Calculated properties

Within r2SCAN, the recoil ejection of Cl from the surface of initially bare Mo(100), then modified (added Cl: 5.1 per nm²) (kick along the outward normal to the Cl atom, which has 2 Cl-Mo bonds to the surface and is outermost, 0.79 nm² cell at 0 K) is found to have a mean length of its Cl-Mo bonds to the surface before the kick of 2.49 Å, a q_Bader of the kicked Cl (before the kick) of -0.59 e and a mean partial charge from Bader analysis on the molybdenum attached to it before momentum transfer of 0.24 e.